Simulation summary

Rh4Zn3Sb (I4/mmm), (100) surface plane, 4.3 Å film by GGA-PBEsol => E_surf 1.72 J m⁻²